Calculated properties

PBEsol gives neutral interstitial silicon (Si_{i}) in ScInSi2O7 (C2) (relative to the pure elements, supercell of 33 atoms) (remark: doubtful: it includes the strain energy of another functional's geometry) an energy of formation of 2.98 eV.

rev-vdW-DF2 gives a nanosheet of BaSnPCl (R3m) (layer number N = 1) (remark: doubtful) an E_vac − E_VBM of 5.04 eV.

PBE predicts that Ca2SnPCl3 (P4/mmm) has an a of 5.798 Å and a cell parameter along the c axis of 5.710 Å.

PBE+D3(BJ) gives Bi substituting for Ta in 1T-TaS2 (P-3m1) (25% Bi) an electronic density of states near the Fermi level (within about 0.4 eV) of 0.336 states/eV per atom.

PBEsol gives the (100) rutile OsO2 surface (8.9 Å thick) an average nearest-neighbor distance ⟨dNN⟩ of 1.938 Å, a film thickness measured between the outermost atomic centers of 8.738 Å and a closest atom–atom distance of 1.928 Å.

RPBE gives an iron-for-molybdenum substitution (Fe_{Mo}) in ordered W0.5Mo0.5Se2 (P-6m2) (1 out of 4) a calculated electronic gap between occupied and empty levels of 0.000 eV.

PBEsol predicts that the (11-20) SrAlGe surface (P-6m2) (10.7 Å thick) has an electronic density of states near the Fermi level (within about 0.2 eV) of 0.453 states/eV per atom.

LDA gives the (110) CaAu2Cd surface (Fm-3m) (9.7 Å thick) a WF of 3.75 eV.

PBE+D3(BJ)+SOC predicts that the (001) Cd surface (Fm-3m) (9.0 Å thick) (remark: doubtful) has an electronic density of states near the Fermi level (within about 0.2 eV) of 0.383 states/eV per atom.

rev-vdW-DF2 predicts that a neutral W-on-Se antisite (site 2 of 6) in WMo3Se6Te2 (P3m1) (36-atom cell, from the pure elements) has an energy of formation of 5.42 eV.

PBE gives a nanosheet of ReSTe (P63mc) (3-layer stack) (remark: doubtful) a WF of 2.90 eV.

PBEsol predicts that Cs2AgBiI5Br (I4mm) has a cell volume per atom of 41.3 Å³ per atom.

PBE gives the (110) NiAg3 surface (P4/mmm) (8.0 Å thick) (remark: doubtful) an electronic density of states near the Fermi level (within about 0.2 eV) of 0.635 states/eV per atom.

HSE06 predicts that a nanosheet of MoSeTe (Cm) (layer number N = 1) has a calculated band-gap energy of 1.85 eV.

MACE-MPA-0+D3(BJ) (machine-learned potential) gives the (001) AgP2 surface (P21/c) (3.6 Å thick) a γ_surf of 1.01 J m-2.

HSEsol gives a sheet of Sb2Se2Te (R-3m) (2 layers) a calculated band-gap energy of 0.69 eV.

PET-OMat-S (machine-learned potential) predicts that YAl4 (Imma) has a cell volume per atom of 19.1 Å³ per atom.

PBE gives Ag2Ta2S3Te3 (Amm2) an E_form of -0.38 eV per atom.

PBEsol gives In5Sn (C2/m) an electronic density of states near the Fermi level (within about 0.2 eV) of 0.461 states/eV per atom.

PET-MAD-S 1.6 (machine-learned potential) gives GaAl3PAs3 (Amm2) a highest Gamma-point phonon wavenumber of the calculated cell of 394.4 cm⁻¹.

PBEsol predicts that a sheet of Pb4SO3 has an average nearest-neighbor distance ⟨dNN⟩ of 2.360 Å, a thickness excluding van der Waals radii of 2.459 Å, an a of 5.957 Å, an average distance between O and its 4 nearest neighbours of 2.390 Å and an average distance between S and its 4 nearest neighbours of 2.606 Å.

PBEsol predicts that the (111) surface of Cs2HfCl6 (Fm-3m) (17.9 Å film) has an E_vac − E_CBM of 2.66 eV.

PBEsol gives ordered In0.125Ga0.875Se (P-42m) a highest Gamma-point phonon wavenumber of the calculated cell of 268.3 cm⁻¹.

HSE06 predicts that Cs2MnH5F (I4mm) has a largest on-site spin moment of 3.182 μB.